Computed values

formula & space group & case & theory & remark & specific surface energy [J/m^2] \\
\hline
Ni$_{4}$Tb$_{3}$P$_{4}$ & Immm, no. 71 & (103) surface, non-spin-polarized & DFT (r2SCAN) & - & 1.48 \\
PrNiGe3 & Cmmm & (111) surface, no spin & DFT (r2SCAN) & - & 1.15 \\
CdCu$_{2}$SiTeSe$_{3}$ & Cm, no. 8 & (11-2) surface & DFT (r2SCAN) & - & 0.41 \\
CuPt$_{4}$ & I4/m, no. 87 & (100) surface & DFT (r2SCAN) & - & 1.98 \\
Sr$_{2}$N (strontium subnitride) & R-3m, no. 166 & (0001) surface & r2SCAN+rVV10 & - & 0.46 \\
Ta$_{3}$O$_{6}$N & Cc, no. 9 & (110) surface & r2SCAN+rVV10 & - & 1.39 \\
B5AsP4 & I-4m2 & (101) surface & r2SCAN+rVV10 & may be polar & 2.37 \\
WCaN$_{2}$ & P6$_{3}$/mmc, no. 194 & (0001) surface & r2SCAN+rVV10 & - & 2.18 \\
Nb$_{2}$KO$_{4}$ & Pmmn, no. 59 & (010) surface & DFT-PBEsol & - & 0.47 \\
Ni(NO3)2 & P3221 & (20-21) surface & r2SCAN+U+rVV10 & - & 0.20 \\
Co$_{2}$Fe$_{3}$Mn$_{3}$Zr$_{4}$ & Amm2, no. 38 & (302) surface & DFT (r2SCAN) & - & 2.20 \\
Al$_{16}$Ga$_{15}$Ge$_{2}$As$_{31}$ & R3m, no. 160 & (0001) surface & DFT (r2SCAN) & may be polar & 0.99 \\